Calculated properties

Task: estimate the CCSD(T)//ωB97X-D3(BJ) result for the gas-phase abstraction Si(CH3)3(N(CH3)2) + O → Si(CH2)(CH3)2(N(CH3)2) + OH.
Answer: molar reaction enthalpy ΔrH at T = 298 K -3.9 kJ/mol

Q: What does G0W0@ωB97X-D3(BJ)//ωB97X-D3(BJ) give for gaseous AlMe2(NMe2) (name: (dimethylamido)dimethylaluminium)?
A: The binding energy of occupied level 1 counted down from the HOMO, degenerate levels counted once is 8.5 eV.

Q: What does binary-encounter-Bethe (BEB) theory on G0W0 levels//ωB97X-D3(BJ) give for gaseous AlH(OSiH3) (name: hydrido(siloxo)aluminium) (remark: this method missed its lab check)?
A: The maximum total ionisation cross section by electron impact is 9.50 Å².

Q: What does HSE06 ΔSCF on r²SCAN geometries give for the complex formed by a Si atom occupying a Zr lattice site and a Si atom occupying a Zr lattice site (Si_{Zr}–Si_{Zr}) in monoclinic ZrO₂ (space group P2₁/c, monoclinic) (charge 0, atom: Si with 6 O at 1.76 to 1.88 Å, part of the defect) (remark: such values missed their lab check; the frozen core may make Si's shifts 10 to 20% too large)?
A: The Si 2p binding energy minus that of silicon substituting for zirconium in charge state 0 is 0.16 eV.

Q: What does harmonic transition-state theory on r²SCAN+rVV10//rev-vdW-DF2 give for the reaction Mo(PhEt)2* → Mo(PhEt)* + PhEt* on Mo(110) precovered with 9.1 NH per nm² (1.75 nm² cell, PhEt: ethylbenzene) (remark: the same calculation in rev-vdW-DF2 missed its lab check on clean surfaces' barriers; the program warned about an electronic state; the layer has a lower arrangement that the search missed; the path may rise further; only an estimate, as no saddle converged; may be too fast, as any rise to the separated fragments isn't counted)?
A: The decadic logarithm of the forward rate coefficient in s⁻¹ at 200 °C is -1.5, the decadic logarithm of the forward rate coefficient in s⁻¹ at 300 °C is 1.0 and the decadic logarithm of the forward rate coefficient in s⁻¹ at 400 °C is 2.8.

Q: What does HSE06 give for a Rh atom occupying an In lattice site (Rh_{In}) in indium phosphide (InP) (net spin 2 μB at charge 0 and 3 μB at charge -1) (remark: the spin is unsure; such energies were too low in their lab check)?
A: The Eem for electron capture at q = 0 (vertical, if radiative) is 0.36 eV, the vertical electron photoionization energy of the defect in charge state -1 is 0.75 eV, the vertical PL energy, valence band hole captured by the defect at q = -1 is 0.60 eV and the vertical valence-band-to-defect transition energy, initial charge 0 is 0.98 eV.

Q: What does PBEsol give for N diffusion along the coincidence interface of Mo(110) with Ti-terminated TiN(111) (matched at 14:13 surface cells, rotated by 0.8°, TiN strained by 0.2% and -2.7%) (remark: the same calculation in r2SCAN missed its lab check; an idealized interface)?
A: The interstitial N migration energy along [1̄11] is 2.24 eV and the interstitial N migration energy along [11̄2] is 2.24 eV.

Task: estimate the PBE0-D3(BJ)/SMD//B3LYP-D4 result for the aqueous oxidation of the Si-As bond of SiH2(OH)-AsH2 (a cluster model of arsenic-doped silicon) by H2O2 with F⁻ (3 further explicit waters, etchant at 1 mol/L, its parts already together, multistep oxidation) (remark: this method missed its lab check).
Answer: ΔG‡ at 25 °C (maximum rise in G from the reactants or any prior minimum) 65.5 kJ/mol and common logarithm of the transition-state theory (TST) rate per bond per second with 1 molar pre-associated etchant at 25 °C 1.3